Calculated properties

dehydrated a-SiO2 (strained, exposed Si sites, 1.4 free OH nm⁻²), Si atom (bonded to 3 H and N; one of 3 alike) of intact adsorbed trisilylamine, surface concentration Γ = 0.69 nm⁻² by r2SCAN on r2SCAN+rVV10 geometries (remark: one small patch, and a learned potential made the glass; the surface is metastable, as it has a lower form; at best metastable, as a reacted form is lower) -> ground-state QTAIM charge of Si 2.70 e, QTAIM charge of Si in the presence of the core hole, including the hole's charge 1.93 e, Bader electrons gained by the adsorbate upon core-hole creation (overestimates the charge transfer) 0.13, spread of the Si 2p3/2 initial-state shifts across like atoms (highest minus lowest) 0.05 eV
unpassivated silicon (100) in the p(2×2) tilted-dimer structure, surface Si atom (bonded to 3 Si, and to N of the adsorbate; 0.5 Å below the adsorbate-free surface's top heavy atom) beside intact adsorbed N2H4, surface concentration Γ = 0.85 nm⁻² by r2SCAN on r2SCAN+rVV10 geometries (remark: at best metastable, as a reacted form is lower) -> ground-state QTAIM charge of Si 0.18 e, QTAIM charge of Si in the presence of the core hole, including the hole's charge -0.60 e